Calculated properties

Q: What does DFT-PBEsol give for the point defect Au_Ni in CoNi intermetallic in #187 (8.33% Au)?
A: The cell length a is 2.473 Å, the c-axis lattice parameter is 4.038 Å, the average of the 12 shortest interatomic distances from the doping site is 2.533 Å and the relative change in volume per atom is 2.857 %.

Q: What does DFT-PBEsol give for Ti6Ga2C in Fm-3m?
A: The cell length a is 8.102 Å.

Task: estimate the DFT-PBEsol result for the point defect Cr_Nb in NbFeIr2 intermetallic in #123 (1 in 8) (remark: doubtful).
Answer: cell length a 3.819 Å, c-axis lattice parameter 3.753 Å, average of the 12 shortest interatomic distances from the doping site 2.631 Å and relative change in volume per atom -1.026 %

Task: estimate the DFT-r2SCAN result for NbIr4Al5 intermetallic in #123.
Answer: cell length a 2.961 Å and c-axis lattice parameter 16.03 Å

Task: estimate the DFT-HSE06 result for YVO4 in I41/amd.
Answer: cell length a 7.120 Å and c-axis lattice parameter 6.269 Å
When it is measured, a = 7.144 Å (tetragonal).

Task: estimate the DFT-r2SCAN result for the point defect Se_S (next to 1 Cd and 3 Hg) in ordered Mg0.2Cd0.2Hg0.6S in #160 (1 in 20).
Answer: cell length a 4.161 Å, c-axis lattice parameter 50.76 Å, average of the 4 shortest interatomic distances from the doping site 2.642 Å and relative change in volume per atom 0.659 %

Q: What does DFT-r2SCAN give for the point defect Pb_Si (site 1 of 3) in Ru6ZnSi5 (ruthenium zinc silicide) in #12 (1 in 10)?
A: The cell length a is 7.272 Å, the lattice constant b is 12.51 Å, the c-axis lattice parameter is 4.223 Å, the average of the 8 shortest interatomic distances from the doping site is 2.669 Å and the relative change in volume per atom is 4.157 %.

Task: estimate the DFT-r2SCAN result for ordered Ba0.5Sr1.5Cu in #12.
Answer: cell length a 19.39 Å, lattice constant b 4.373 Å, c-axis lattice parameter 14.18 Å, mass per unit volume 3.605 g/cm^3, avg. NN distance r_NN 2.925 Å and lattice angle β of the conventional cell 126.1 °

Task: estimate the DFT-r2SCAN result for the point defect Cl_Te in ordered CdS0.75Te0.25 in #8 (1 in 4).
Answer: cell length a 15.81 Å, lattice constant b 4.261 Å, c-axis lattice parameter 7.414 Å, average of the 4 shortest interatomic distances from the doping site 2.786 Å and relative change in volume per atom -0.163 %

Task: estimate the DFT-HSE06 result for the point defect C_N (site 2 of 4) in SnSi2N4 in #9 (1 in 16).
Answer: cell length a 6.664 Å, lattice constant b 9.858 Å, c-axis lattice parameter 5.779 Å, average of the 2 shortest interatomic distances from the doping site 1.842 Å and relative change in volume per atom 1.086 %

Q: What does DFT-r2SCAN give for Rh substituting for Zn in ZnMoO4 in P2/c (1 in 4)?
A: The cell length a is 4.655 Å, the lattice constant b is 5.721 Å, the c-axis lattice parameter is 4.900 Å, the average of the 6 shortest interatomic distances from the doping site is 2.059 Å and the relative change in volume per atom is -0.212 %.

Task: estimate the DFT-r2SCAN result for Pt substituting for Ni (next to 6 Al and 7 Ni) in Ni5Al3 in Cmmm (1 in 20).
Answer: cell length a 6.643 Å, lattice constant b 7.416 Å, c-axis lattice parameter 3.742 Å, average of the 13 shortest interatomic distances from the doping site 2.626 Å and relative change in volume per atom 1.617 %